DFT results

According to LAK, Y2InN3 (space group I4/mmm) has a calculated lowest direct bandgap of 1.476 eV.